Computed values

According to HSE06, Se-site vacancy in a freestanding monolayer of the 1T polytype of HfSe2 (remark: a carrier spreads over the cell; such sites, shapes and spins missed their lab check) has a spin magnetic moment per supercell, charge state +1 of 1 μB.
At the TASK level, a stack of pseudomorphic Al0.25Ga0.75As on GaAs(001) (interface 2) (remark: the alloy is an ordered stand-in; not checked against measurements) shows a conduction band offset (CBM of Al0.25Ga0.75As less that of GaAs) of 0.20 eV.
At the PBEsol level, Si substituting for Sc at the Σ3 (112)[1-10] symmetric tilt grain boundary in L12 Al3Sc (one solute atom per 1.64 nm²) (remark: not checked against measurements; the cut leaves faces that lie above the crystal's plain ones) shows an effect of solute on work of separation, per solute atom, Rice-Wang (positive = cohesion-enhancing, negative = embrittling), ground-state solute site on either fracture surface of -0.98 eV.
According to HISS, a vacancy of Si next to interstitial Li in diamond cubic Si (Fd-3m) (net spin 2 μB at charge +1 and 3 μB at charge 0) (remark: the spin is unsure; such barriers missed their lab check, and real ones can be far lower) has an E_b (Marcus), electron capture, q = +1 of 1.36 eV, a classical h⁺ capture barrier (CCD curve crossing, q_initial = 0) of 0.06 eV and a Marcus-theory energy barrier to hole capture, initial charge 0 of 0.04 eV.
According to r2SCAN ΔSCF on HSE06 geometries, a Si atom (bonded to 4 O at 1.53 to 1.70 Å; 1.5 Å from the defect's centre; 4.0 Å into the amorphous SiO2 from the interface) at an O dangling bond (backed by one Si) (charge -1; 5.5 Å into the amorphous SiO2 from the interface) in a stack of SiO2 on Si(001) under 1.5% biaxial tension (remark: atoms' shifts narrowly missed their lab check; one small model of the interface; the frozen core made Si's shifts 12% too large in test molecules; includes this model's interface dipole) has a Si 2p BE shift (zero at the mean line inside defect-free Si) of 1.21 eV.
At the ωB97M-V/C-PCM//B3LYP-D4 level, the aqueous reaction H3PO4 + Ga(OH)2(OGaF2(H2O))(H2O) → P(O)(OH)2(OGaF2(H2O)) + Ga(OH)3(H2O) (un-ionized molecules at 1 M in pure water, without explicit solvation) (remark: checked against only a few measurements) shows a change in Gibbs energy on reaction at 25 °C of 12.0 kJ mol⁻¹.
According to r2SCAN, a Ga atom (bonded to 4 O; 2.47 Å from the defect) at an O vacancy holding one H (charge -1; as H on metal; the missing O was bonded to 3 In; nearest metals In at 1.9 Å, In at 1.9 Å, In at 2.0 Å, Zn at 2.9 Å and Ga at 3.5 Å) in InGaZnO4 (amorphous, quench rate = 3 K/ps) (remark: such values missed their lab check; a learned potential made the glass; metals trap two of the electrons, and in HSE06 such forms are almost never as stable as charge +1; includes a lasting rearrangement of the glass) has a ⁷¹Ga C_Q of 27.0 MHz and a η_Q of 0.32.
At the CCSD(T)//ωB97X-D3(BJ) level, Se(NCO)2 → Se(NCO) + NCO (gas phase) (remark: not checked against measurements) shows an energy required to break the bond at T = 0 K of 2.51 eV.
According to LDA on r2SCAN+rVV10 geometries, a free-standing (001) slab of polar orthorhombic (Pca21) ZrO2 with 6 cation layers (polar c axis, Cl⁻ adsorption on the positive face and H⁺ adsorption on the negative face, 1 of each per 27 Å² surface cell) (remark: not checked against measurements; sensitive to the arrangement of H) has a vacuum level difference between the polar faces (positive minus negative) of 0.27 eV.
According to transition-state theory on r2SCAN+rVV10, the reaction [C2H5O]* + HfCl4 → Cl* + [C2H5O]HfCl3 at a full inhibitor layer of ethanol (bound by EtOH → C2H5O* + ½ H2; 5.4 per nm²), less one molecule per cell, on bare (0001) face of cobalt (A = 1.47 nm², P = 10 Pa) (remark: not checked against measurements; from a constrained structure, not a true saddle; other bonds change too; the reference layer relaxed to a lower form; the top may be a constrained point on the way into the layer; with estimated vibrations) has a log10 of net reaction events per site per second at 150 °C, disregarding competing reactions of 0.3, a log10 of net reaction events per site per second at 250 °C, disregarding competing reactions of 0.4 and a log10 of net reaction events per site per second at 350 °C, disregarding competing reactions of 0.5.
According to RPBE at r2SCAN's lattice, a C–As defect pair (C_{As}–As_{Ga}) in ZB GaAs (q = -1, C3v) (remark: the cell may be too small) has a mean C–Ga distance over 3 neighbors of the defect C atom in a 64-site cell with one k-point of 2.056 Å.
At the LAK on r2SCAN geometries level, heavily doped GaAs (F-43m) with 3.12% substitution of As by Te ([Te] = 6.9×10²⁰ cm⁻³) (non-SOC calculation, ordered array of neutral impurities, host at its undoped r2SCAN lattice constants) (remark: the same calculation in HSE06 missed its lab check) shows a ΔE_BM (pristine host, rigid-band model, equal electron density) of 0.644 eV, a Drude effective mass of the dopant-free host with as many conduction electrons, modelled with rigid bands of 0.212 mₑ and a ħω_p (unscreened, undoped host in the RBA, equal electron density) of 2.11 eV.